Formula  Space group  System  Functional  Remark  Highest-frequency Γ mode without LO–TO splitting [cm^-1]
SrZnSeO5  C2/c, monoclinic  -  r2SCAN+D3(BJ)-ATM  without LO-TO splitting  747
Na2SiN2  C2/m, monoclinic  on the lattice of Na2CN2  DFT-r2SCAN  without LO-TO splitting  1389
PbSnSSe  R3m  at 4.5 GPa  DFT-PBEsol  without LO-TO splitting  202
V4GaGe  P4/mmm, tetragonal  -1% biaxial strain in the (001) plane  DFT-PBEsol  without LO-TO splitting  337